Calculated properties

SrMgZnAuGa2 in C2/m by MACE-MPA-0 (machine-learned potential) → shear modulus (Hill average) 27.23 GPa, Young's modulus (Hill average) 69.58 GPa, highest zone-centre vibration of the computed cell 203.2 cm⁻¹, energy of mixing from SrMgZn2Ga2 and SrMgAu2Ga2 in the P-3m1 structure -2.580 meV/atom, Poisson's ratio (Hill average) 0.278, longitudinal speed of sound in a polycrystal 3.664 km/s
Zr8C2SO in C2/m by SevenNet-l3i5 (machine-learned potential) → shear modulus (Hill average) 48.96 GPa, Young's modulus (Hill average) 129.9 GPa, highest zone-centre vibration of the computed cell 625.3 cm⁻¹, energy of mixing from Zr4CO and Zr4CS in the P2/m structure 37.22 meV/atom, Poisson's ratio (Hill average) 0.327, longitudinal speed of sound in a polycrystal 5.535 km/s
KMnSbI6 in P312 by DFT (PBEsol) → shear modulus (Hill average) 4.57 GPa, Young's modulus (Hill average) 12.06 GPa, elastic constant C11 25.69 GPa, elastic constant C12 13.40 GPa, elastic constant C13 8.19 GPa, elastic constant C33 9.08 GPa
CoCu3Al5 in I-4m2 by r2SCAN meta-GGA (remark: doubtful) → shear modulus (Hill average) 39.36 GPa, Young's modulus (Hill average) 104.9 GPa, elastic constant C11 151.5 GPa, elastic constant C12 83.19 GPa, elastic constant C13 80.32 GPa, elastic constant C33 150.6 GPa
Cd2Si2P3As in C2 by PET-MAD-S 1.6 (machine-learned potential) → shear modulus (Hill average) 37.96 GPa, Young's modulus (Hill average) 97.21 GPa, Poisson's ratio (Hill average) 0.281
W2NiIr3Co2 in Pm by MACE-MPA-0 (machine-learned potential) → shear modulus (Hill average) 157.1 GPa, Young's modulus (Hill average) 407.1 GPa, highest zone-centre vibration of the computed cell 223.3 cm⁻¹, energy of mixing from WIr2Co and WNi2Co in the Ama2 structure 8.290 meV/atom, Poisson's ratio (Hill average) 0.295, longitudinal speed of sound in a polycrystal 5.577 km/s
MnIn in P4/mmm by r2SCAN meta-GGA (remark: doubtful) → shear modulus (Hill average) 35.34 GPa, Young's modulus (Hill average) 85.47 GPa, elastic constant C11 90.32 GPa, elastic constant C12 36.12 GPa, elastic constant C13 26.30 GPa, elastic constant C33 84.18 GPa
NbW4 in C2/m by PET-OMat-S (machine-learned potential) → shear modulus (Hill average) 112.4 GPa, Young's modulus (Hill average) 296.0 GPa, Poisson's ratio (Hill average) 0.317, longitudinal speed of sound in a polycrystal 5.016 km/s, transverse speed of sound in a polycrystal 2.598 km/s, elastic Debye temperature 340.0 K
Au2In2SnBi in Cm by PET-MAD-S 1.6 (machine-learned potential) → shear modulus (Hill average) 9.14 GPa, Young's modulus (Hill average) 26.16 GPa, Poisson's ratio (Hill average) 0.431, longitudinal speed of sound in a polycrystal 2.680 km/s, transverse speed of sound in a polycrystal 0.935 km/s, elastic Debye temperature 108.0 K
Pd6Cu3AgSb2 in Cm by PET-OMAD-S (machine-learned potential) → shear modulus (Hill average) 46.83 GPa, Young's modulus (Hill average) 127.3 GPa, highest zone-centre vibration of the computed cell 220.1 cm⁻¹, energy of mixing from Pd3Ag2Sb and Pd3Cu2Sb in the Cmmm structure 9.901 meV/atom, Poisson's ratio (Hill average) 0.359, longitudinal speed of sound in a polycrystal 4.411 km/s
CuAuAl2Se4 in I-4 by HSE06 hybrid DFT → shear modulus (Hill average) 24.51 GPa, Young's modulus (Hill average) 65.48 GPa, Poisson's ratio (Hill average) 0.336, longitudinal speed of sound in a polycrystal 4.174 km/s, transverse speed of sound in a polycrystal 2.076 km/s, elastic Debye temperature 243.9 K
In4P3As in I212121 by DFT (PBEsol) → shear modulus (Hill average) 30.78 GPa, Young's modulus (Hill average) 79.55 GPa, Poisson's ratio (Hill average) 0.292, Vickers hardness (empirical estimate) 4.647 GPa
Mn3Fe2Pd2Ni3 in P4mm by PET-OMat-S (machine-learned potential) → shear modulus (Hill average) 60.08 GPa, Young's modulus (Hill average) 159.1 GPa, elastic constant C11 228.0 GPa, elastic constant C12 70.82 GPa, elastic constant C13 143.0 GPa, elastic constant C33 202.3 GPa
Sc3HfCu2 in P4mm by SevenNet-l3i5 (machine-learned potential) → shear modulus (Hill average) 26.76 GPa, Young's modulus (Hill average) 71.13 GPa, elastic constant C11 114.9 GPa, elastic constant C12 40.02 GPa, elastic constant C13 56.89 GPa, elastic constant C33 87.69 GPa
K2InCl3 in Immm by HSE06 hybrid DFT → shear modulus (Hill average) 8.17 GPa, Young's modulus (Hill average) 21.26 GPa, Poisson's ratio (Hill average) 0.300, longitudinal speed of sound in a polycrystal 3.356 km/s, transverse speed of sound in a polycrystal 1.793 km/s, elastic Debye temperature 186.7 K
Ta4IrRuAl6 in P-3m1 by MACE-MPA-0 (machine-learned potential) → shear modulus (Hill average) 85.87 GPa, Young's modulus (Hill average) 223.4 GPa, highest zone-centre vibration of the computed cell 446.0 cm⁻¹, energy of mixing from Ta2RuAl3 and Ta2IrAl3 in the P63/mmc structure 0.400 meV/atom, Poisson's ratio (Hill average) 0.301, longitudinal speed of sound in a polycrystal 5.363 km/s
TiAuTl in F-43m by HSE06 hybrid DFT → shear modulus (Hill average) 37.22 GPa, Young's modulus (Hill average) 100.8 GPa, elastic constant C11 148.0 GPa, elastic constant C12 97.99 GPa, elastic constant C44 48.56 GPa, Poisson's ratio (Hill average) 0.354
RbBrF in I4/mmm by r2SCAN meta-GGA → shear modulus (Hill average) 8.80 GPa, Young's modulus (Hill average) 23.36 GPa, elastic constant C11 33.80 GPa, elastic constant C12 14.52 GPa, elastic constant C13 11.79 GPa, elastic constant C33 66.65 GPa
FeCo5Ga6 in Immm by MACE-MPA-0 (machine-learned potential) → shear modulus (Hill average) 77.59 GPa, Young's modulus (Hill average) 202.1 GPa, Poisson's ratio (Hill average) 0.302, longitudinal speed of sound in a polycrystal 5.555 km/s, transverse speed of sound in a polycrystal 2.957 km/s, elastic Debye temperature 429.8 K
BaSiTe3 in P-1 by PET-OMAD-S (machine-learned potential) → shear modulus (Hill average) 8.36 GPa, Young's modulus (Hill average) 21.18 GPa, Poisson's ratio (Hill average) 0.268, longitudinal speed of sound in a polycrystal 2.246 km/s, transverse speed of sound in a polycrystal 1.265 km/s, elastic Debye temperature 128.3 K
Sr2Mg2ZnAu3Ga4 in Cm by MACE-MPA-0 (machine-learned potential) → shear modulus (Hill average) 27.87 GPa, Young's modulus (Hill average) 71.80 GPa, highest zone-centre vibration of the computed cell 205.8 cm⁻¹, energy of mixing from SrMgZn2Ga2 and SrMgAu2Ga2 in the P-3m1 structure -1.335 meV/atom, Poisson's ratio (Hill average) 0.288, longitudinal speed of sound in a polycrystal 3.559 km/s
Li2SiGe3As6 in P1 by PET-MAD-S 1.6 (machine-learned potential) → shear modulus (Hill average) 25.34 GPa, Young's modulus (Hill average) 64.79 GPa, highest zone-centre vibration of the computed cell 423.0 cm⁻¹, energy of mixing from LiGe2As3 and LiSi2As3 in the Imm2 structure -1.470 meV/atom, Poisson's ratio (Hill average) 0.278, longitudinal speed of sound in a polycrystal 4.369 km/s
Ga4P2SbAs in Pm by MACE-MPA-0 (machine-learned potential) → shear modulus (Hill average) 36.32 GPa, Young's modulus (Hill average) 92.54 GPa, highest zone-centre vibration of the computed cell 344.1 cm⁻¹, energy of mixing from Ga2PSb and Ga2PAs in the Pmc21 structure 15.29 meV/atom, Poisson's ratio (Hill average) 0.274, Vickers hardness (empirical estimate) 5.484 GPa
K3Na3BiSb in Cm by PET-OMat-S (machine-learned potential) → shear modulus (Hill average) 6.59 GPa, Young's modulus (Hill average) 16.92 GPa, highest zone-centre vibration of the computed cell 164.0 cm⁻¹, energy of mixing from K3Na3Bi2 and K3Na3Sb2 in the P3m1 structure 0.881 meV/atom, Poisson's ratio (Hill average) 0.285, longitudinal speed of sound in a polycrystal 2.772 km/s
PdNi3 in C2/m by MEAM (force field) → shear modulus (Hill average) 75.02 GPa, Young's modulus (Hill average) 198.5 GPa, Poisson's ratio (Hill average) 0.323, longitudinal speed of sound in a polycrystal 5.441 km/s, transverse speed of sound in a polycrystal 2.781 km/s, elastic Debye temperature 404.2 K
YTaN2O in Pmc21 by SevenNet-l3i5 (machine-learned potential) → shear modulus (Hill average) 49.43 GPa, Young's modulus (Hill average) 134.2 GPa, Poisson's ratio (Hill average) 0.357, longitudinal speed of sound in a polycrystal 5.356 km/s, transverse speed of sound in a polycrystal 2.525 km/s, elastic Debye temperature 355.8 K
CsAu3Se2 in C2/m by DFT (PBEsol) → shear modulus (Hill average) 6.23 GPa, Young's modulus (Hill average) 16.15 GPa, Poisson's ratio (Hill average) 0.295, longitudinal speed of sound in a polycrystal 1.615 km/s, transverse speed of sound in a polycrystal 0.870 km/s, elastic Debye temperature 93.45 K
Ti3VC2N2 in Cm by MACE-MPA-0 (machine-learned potential) → shear modulus (Hill average) 185.0 GPa, Young's modulus (Hill average) 454.4 GPa, Poisson's ratio (Hill average) 0.228, longitudinal speed of sound in a polycrystal 9.898 km/s, transverse speed of sound in a polycrystal 5.876 km/s, elastic Debye temperature 913.1 K
Fe6Pd8CoNi in Cmmm by EAM (force field) → shear modulus (Hill average) 54.73 GPa, Young's modulus (Hill average) 148.8 GPa, highest zone-centre vibration of the computed cell 248.3 cm⁻¹, energy of mixing from Fe3Pd4Ni and Fe3Pd4Co in the I4/mmm structure -0.011 meV/atom, Poisson's ratio (Hill average) 0.359, longitudinal speed of sound in a polycrystal 4.953 km/s
cubic antiperovskite Ba3SnO by r2SCAN meta-GGA → shear modulus (Hill average) 27.90 GPa, Young's modulus (Hill average) 68.10 GPa, elastic constant C11 75.93 GPa, elastic constant C12 22.94 GPa, elastic constant C44 28.88 GPa, Poisson's ratio (Hill average) 0.221
Co7Ni2 in P-31m by EAM (force field) → shear modulus (Hill average) 72.42 GPa, Young's modulus (Hill average) 194.7 GPa, elastic constant C11 309.4 GPa, elastic constant C12 160.6 GPa, elastic constant C13 139.8 GPa, elastic constant C33 380.1 GPa
Ta4V4FeCo3 in P422 by MACE-MPA-0 (machine-learned potential) → shear modulus (Hill average) 54.39 GPa, Young's modulus (Hill average) 148.6 GPa, highest zone-centre vibration of the computed cell 264.4 cm⁻¹, energy of mixing from TaVCo and TaVFe in the P4/nbm structure 4.198 meV/atom, Poisson's ratio (Hill average) 0.366, longitudinal speed of sound in a polycrystal 4.757 km/s